First-principles data

Calculations on the gas-phase dissociative ionization e⁻ + GeCl3(NHtBu) → GeCl3 + NHtBu⁺ (rearranged) + 2 e⁻ with r2SCAN-D4//ωB97X-D3(BJ) (remark: not checked against measurements) yield a thermochemical threshold at 0 K of 8.11 eV. With B2GP-PLYP-D3(BJ)//ωB97X-D3(BJ), we obtain for the appearance of Be⁺ from gas-phase BeS under electron impact (co-products: S + 2 e⁻) (remark: not checked against measurements) a thermochemical threshold at 0 K of 12.23 eV. With ωB97M-V//ωB97X-D3(BJ), we obtain for dissociative electron capture by W(NO) in the gas phase to form W⁻ and NO (remark: not checked against measurements; a ground state's spin is unsure; spin-contaminated) a thermochemical threshold at 0 K of 1.61 eV. With PBE0-D3(BJ)//ωB97X-D3(BJ), we obtain for the electron-induced loss of a singly charged bromine cation from gas-phase RuBr(CO)$_{2}$ leaving neutral Ru(CO)$_{2}$ and 2 free electrons (remark: not checked against measurements) a thermochemical threshold at 0 K of 15.26 eV. Calculations on the gas-phase electron-impact dissociative ionization e + FeBr(CO)$_{4}$ → Fe(CO)$_{4}$⁺ + Br + 2e with ωB97M-V//ωB97X-D3(BJ) (remark: not checked against measurements; a ground state's spin is unsure) yield a thermochemical threshold at 0 K of 9.65 eV. Calculations on the gas-phase ion-pair formation e⁻ + TiCl3(NH3) → TiCl3⁻ + NH3⁺ + e⁻ with r2SCAN-D4//ωB97X-D3(BJ) (remark: not checked against measurements) yield a thermochemical threshold at 0 K of 9.26 eV. Calculations on the gas-phase electron-impact dissociative ionization e + RuF(OH) → Ru(OH)⁺ + F + 2e with ωB97M-V//ωB97X-D3(BJ) (remark: not checked against measurements) yield a thermochemical threshold at 0 K of 12.72 eV. Calculations on dissociative electron attachment to gas-phase SiH$_{3}$Br yielding SiH$_{3}$⁻ + Br with ωB97M-V//ωB97X-D3(BJ) (remark: not checked against measurements) yield a thermochemical threshold at 0 K of 2.46 eV.